NaCdO(OH) [Cmcm, orthorhombic] by an optimally tuned hybrid (PBE-based, with a spin-orbit correction) -> computed direct–fundamental bandgap difference (optimally tuned hybrid functional) 1.27 eV
Ba2MgMoO6 [Fm-3m] by an optimally tuned hybrid (PBE-based, with a spin-orbit correction) -> computed direct–fundamental bandgap difference (optimally tuned hybrid functional) 0.06 eV
TlLaF4 [P4/mmm, tetragonal] by an optimally tuned hybrid (PBE-based, with a spin-orbit correction) -> computed direct–fundamental bandgap difference (optimally tuned hybrid functional) 0.54 eV
rock-salt potassium hydride by an optimally tuned hybrid (PBE-based) -> computed direct–fundamental bandgap difference (optimally tuned hybrid functional) 0.00 eV, tuned short-range Hartree–Fock exchange fraction 46.8 %, ⟨r²⟩ − ⟨r⟩² of the Wannier function used for tuning 1.65 Å²
magnesium metaborate (MgB2O4) [C2/c, monoclinic] by an optimally tuned hybrid (PBE-based) -> computed direct–fundamental bandgap difference (optimally tuned hybrid functional) 0.24 eV, tuned short-range Hartree–Fock exchange fraction 35.9 %, ⟨r²⟩ − ⟨r⟩² of the Wannier function used for tuning 0.77 Å²
Cs2MoSe4 [Pnma, orthorhombic] by an optimally tuned hybrid (PBE-based, with a spin-orbit correction) -> computed direct–fundamental bandgap difference (optimally tuned hybrid functional) 0.00 eV
tetragonal bismuth oxyiodide by an optimally tuned hybrid (PBE-based, with a spin-orbit correction) -> computed direct–fundamental bandgap difference (optimally tuned hybrid functional) 0.09 eV
CdSbO2Br [P21/m, monoclinic] by an optimally tuned hybrid (PBE-based, with a spin-orbit correction) -> computed direct–fundamental bandgap difference (optimally tuned hybrid functional) 0.32 eV